Ni9CoFe2 in P4/mmm | MACE-MPA-0 (machine-learned potential) | G_VRH: 104.5 GPa | Hill-averaged Young's modulus: 269.4 GPa | C11: 307.8 GPa | C12: 166.8 GPa | C13: 166.2 GPa | C33: 307.1 GPa